First-principles data

PBE predicts that Pd6GeSi2 [P-6] (-0.75% uniaxial strain along [0001]) has an average strain perpendicular to the loading direction of 0.297 %.
PBEsol gives K2As2SnS6 [P-3, trigonal] ([11-20] axis strained uniaxially by -0.75%) an average strain perpendicular to the loading direction of 0.225 %.
r2SCAN gives ZrCo6Ge3Si3 [P-6m2] (-0.8% uniaxial strain along [1-100]) an average strain perpendicular to the loading direction of 0.166 %.
LDA predicts that Ba2ZrTiO6 [P4/mmm] (-1% uniaxial strain along [110]) has an average strain perpendicular to the loading direction of 0.257 %.
PBEsol predicts that Mg3ZnSn2O8 [R-3m, rhombohedral] ([0001] axis strained uniaxially by -0.8%) has an average strain perpendicular to the loading direction of 0.209 %.
PBE predicts that ordered PbSe0.5Te0.5 [P4/mmm, tetragonal] ([110] axis strained uniaxially by +0.75%) has an average strain perpendicular to the loading direction of -0.054 %.
PBEsol gives ordered Hf0.5Ti0.5N [P3m1, trigonal] ([1-100] axis strained uniaxially by -0.5%) an average strain perpendicular to the loading direction of 0.125 %.
PBE+D3(BJ) gives 1T-HfSe2 [P-3m1] (-1.5% uniaxial strain along [11-20]) an average strain perpendicular to the loading direction of 0.256 %.